Compound & Method & Electric-field-induced change in Eg [meV] \\
\hline
Cl/Si5/NC under 1% tensile strain at a hole sheet density of 2.45×10¹³ cm⁻² & Quantum ESPRESSO (PBE, charged gate) & -56 \\